{"formula": "CdHg3O6Zn2", "sg": "P3m1", "case": "pressurized to 12 GPa", "xc": "DFT-r2SCAN", "volume strain ε_V [%]": -10.07}
{"formula": "Al2GaInO6", "sg": "R3", "xc": "SCAN", "remark": "doubtful", "hole effective mass m_h* harmonically averaged over directions [m0]": 1.924}